{"formula": "Ni2Si", "sg": "Pnma, No. 62", "case": "Ni_i, nickel split-interstitial pair centered on an nickel lattice site, approx. ⟨001⟩-oriented", "xc": "PBEsol + dilute-defect thermodynamics with r2SCAN vibrations", "remark": "not checked against measurements", "log10 of the equilibrium defect concentration per lattice site at 400 °C in the stoichiometric crystal": -22.3, "log10 of the equilibrium defect site fraction (per lattice site) at 400 °C, 0.2 at.% Ni excess": -20.8, "log10 of the equilibrium defect site fraction (per lattice site) at 400 °C, 0.2 at.% Si excess": -26.7}